{"formula": "MoGaAs (molybdenum gallium arsenide)", "sg": "I4mm, tetragonal", "case": "-0.8% biaxial strain in the (110) plane", "xc": "DFT-PBE", "density of states N(E) averaged over approximately E_F ± 0.2 eV [states/eV per atom]": 0.207, "average electron speed at the Fermi level [10⁵ m/s]": 3.549}